First-principles data

compound & symmetry & case & theory & remark & E$_{form}$ [eV atom⁻¹] & lab value \\
\hline
BN & P$\bar{6}$m2 & P$\bar{6}$m2 before relaxation & DFT (LDA) & doubtful: it includes the strain energy of another functional's geometry & -1.55 & BN (phase not stated): formation enthalpy -254.4 kJ/mol (298 K) \\
CuGaS$_2$ & P4/mmm & - & PBE+D3(BJ) & - & -0.44 & - \\
NbC & P$\bar{6}$m2 & - & PET-MAD-S 1.6 (machine-learned potential) & - & -0.34 & NbC (fcc, Fm-3m): formation enthalpy -140.6 kJ/mol (298 K) \\
Bi$_2$RuVO$_6$ & P4/mmm & - & DFT-PBEsol & - & -1.30 & - \\
AgPt & P$\bar{6}$m2 & - & r2SCAN+rVV10 & doubtful: it includes the strain energy of another functional's geometry & -0.07 & - \\
Sn$_2$GePb & Pmm2 & - & PET-MAD-S 1.6 (machine-learned potential) & - & 0.11 & - \\
ordered Sc$_{0.75}$In$_{0.25}$N & P4/mmm & - & RPBE & - & -1.36 & - \\
BiNbC2 & P63mc & - & WC & doubtful: it includes the strain energy of another functional's geometry & 0.78 & - \\
SnBiSbSe$_4$ & R3m & - & rev-vdW-DF2 & - & -0.15 & - \\
AuSbZr$_2$O$_6$ & P4/mmm & - & SevenNet-0 (machine-learned potential) & - & -1.91 & - \\
NiCu & Pm-3m & - & LAK & doubtful: it includes the strain energy of another functional's geometry & 0.17 & - \\
Eu2HgCd & Fm-3m & - & DFT-PBE & - & -0.47 & - \\
In$_2$Ga$_2$AlN$_5$ & Imm2 & - & MACE-MPA-0 (machine-learned potential) & - & -0.46 & - \\
BaCaPd4P4 & I4/mmm & - & DFT (LDA) & doubtful: it includes the strain energy of another functional's geometry & -0.81 & - \\
SrZn$_2$As$_2$ & P$\bar{3}$m1 & - & MACE-MPA-0 (machine-learned potential) & - & -0.67 & - \\
NaZnGa$_8$ & C2/m & - & PET-MAD-S 1.6 (machine-learned potential) & - & -0.02 & - \\
MgLaAlO$_4$ & I4mm & - & DFT-PBE & - & -2.47 & - \\
InAlSe$_3$ & P6$_3$/mmc & - & DFT-PBEsol & - & -0.54 & - \\
Cd$_6$S$_4$SeTe & P3m1 & - & PBEsol+D3(BJ) & doubtful: it includes the strain energy of another functional's geometry & -0.54 & - \\
MoReTe$_4$ & P$\bar{6}$m2 & - & DFT (LDA) & doubtful: it includes the strain energy of another functional's geometry & 0.02 & - \\
δ-Pd$_2$Al$_3$ & - & - & DFT-PBEsol & - & -0.79 & - \\
ordered AlP$_{0.375}$As$_{0.625}$ & Cm & ordered Cm structure with 50% unlike-atom pairs & DFT-PBE & - & -0.53 & - \\
CdSnPSb & R3m & - & r2SCAN+D3(BJ) & doubtful: it includes the strain energy of another functional's geometry & -0.08 & - \\
SnSi4Ge5 & Cm & - & DFT-PBEsol & - & 0.04 & - \\
HfV & P$\bar{6}$m2 & - & DFT-PBE & - & 0.36 & - \\
MnPd & R$\bar{3}$m & - & PET-OMat-S (machine-learned potential) & not the ground state & -0.07 & - \\
LiCa$_2$LaTi$_4$O$_{12}$ & I4/mmm & - & DFT (LDA) & - & -3.46 & - \\
CrFeI$_4$ & Cm & - & LAK & doubtful: it includes the strain energy of another functional's geometry & -0.59 & - \\
Ag$_2$TaNbO$_6$ & R3 & - & DFT-PBEsol & - & -1.99 & - \\
hexagonal WSi$_2$ & P6$_4$22 & - & SCAN & - & -0.20 & WSi2 (I4/mmm): formation enthalpy -94.1 kJ/mol (298 K) \\
GeSSe & Pc & - & DFT-PBE & doubtful: it includes the strain energy of another functional's geometry & -0.26 & - \\
ordered CoSi$_{0.25}$Ge$_{0.75}$ & Cm & - & PBE+rVV10L & doubtful: it includes the strain energy of another functional's geometry & -0.30 & - \\